DFT results

crystal	symmetry	case	method	remark	result
ZrVAs<sub>2</sub>	P6<sub>3</sub>mc, No. 186	lattice parameters set to ZrTiAs<sub>2</sub> values	r2SCAN	-	mean nearest-neighbour distance 2.611 angstrom; ⟨d<sub>NN</sub>⟩ (V site, 6-fold coordination) 2.595 angstrom
TaNbGe	Fmmm, No. 69	lattice parameters set to TaNbSi values	r2SCAN	-	mean nearest-neighbour distance 2.608 angstrom; ⟨d<sub>NN</sub>⟩ (Ge site, 10-fold coordination) 2.623 angstrom
Pb<sub>3</sub>SeTe<sub>2</sub>	Immm, No. 71	lattice parameters set to Ba<sub>3</sub>SeTe<sub>2</sub> values	HSE06	-	mean nearest-neighbour distance 3.392 angstrom; ⟨d<sub>NN</sub>⟩ (Pb site, 6-fold coordination) 3.457 angstrom
CaBiAsO<sub>6</sub>	P312, No. 149	+1% biaxial (11-20) strain at constant perpendicular cell length	r2SCAN	-	mean nearest-neighbour distance 1.945 angstrom; shortest bond length from Ca to its first coordination sphere 2.416 angstrom; longest Ca bond length in the first coordination shell 2.434 angstrom
TiCuZn	P4mm	on the lattice of TiRhZn	r2SCAN	-	mean nearest-neighbour distance 2.624 angstrom; average Cu-site bond length (first coordination sphere) 2.800 angstrom
Nb<sub>3</sub>CrC<sub>4</sub>	Pm-3m, No. 221	+2% biaxial (001) strain at constant perpendicular cell length	r2SCAN	-	mean nearest-neighbour distance 2.215 angstrom; shortest bond length from Nb to its first coordination sphere 2.215 angstrom; longest Nb bond length in the first coordination shell 2.259 angstrom
BaNiO2	Cmcm	+2.4% shear strain between [001] and [010]	HSE06	-	mean nearest-neighbour distance 2.075 angstrom; shortest bond length from Ni to its first coordination sphere 1.874 angstrom; longest Ni bond length in the first coordination shell 1.874 angstrom
Au3Si	P63/mmc	-	r2SCAN	doubtful	mean nearest-neighbour distance 2.758 angstrom; unit cell dimension a 5.527 angstrom; lattice parameter c 5.250 angstrom